## Al3GaTe4 (space group Pm-3m)
HISS results
bulk modulus: 58 GPa